We ran rev-vdW-DF2 on a single Pd dopant replacing a host atom 4.6 Å under the Ru(10-10) surface and found that its Δz of Pd from the topmost clean-surface atoms (positive outward) is -4.59 Å, its distance of Pd from the ideal lattice position is 0.00 Å, its distance between Pd and the closest Ru atom is 2.67 Å, its partial charge on Pd from Bader analysis is -0.27 e and its maximum host-atom displacement Δr_max is 0.03 Å.
We ran rev-vdW-DF2 on one palladium atom incorporated on the nickel sublattice of NiAl at 4.2 Å below the Al/Ni-terminated (110) face and found that its Δz of Pd from the topmost clean-surface atoms (positive outward) is -4.13 Å, its distance of Pd from the ideal lattice position is 0.03 Å, its distance between Pd and the closest Al atom is 2.55 Å, its distance between Pd and the closest Ni atom is 2.86 Å, its partial charge on Pd from Bader analysis is -2.08 e and its maximum host-atom displacement Δr_max is 0.10 Å.
When a single Pd-for-Ni substitution 3.8 Å under the terminating Si plane of NiSi2(111) is calculated with rev-vdW-DF2, the Δz of Pd from the topmost clean-surface atoms (positive outward) is -3.75 Å, the distance of Pd from the ideal lattice position is 0.06 Å, the distance between Pd and the closest Si atom is 2.44 Å, the partial charge on Pd from Bader analysis is -1.31 e and the maximum host-atom displacement Δr_max is 0.18 Å.
We ran rev-vdW-DF2 on Pd in place of one Si atom 2.8 Å below the Si/Ti-terminated C54-TiSi2(131) surface (axes a < b < c) and found that its Δz of Pd from the topmost clean-surface atoms (positive outward) is -2.77 Å, its distance of Pd from the ideal lattice position is 0.09 Å, its distance between Pd and the closest Si atom is 2.51 Å, its distance between Pd and the closest Ti atom is 2.67 Å, its partial charge on Pd from Bader analysis is -0.93 e and its maximum host-atom displacement Δr_max is 0.17 Å.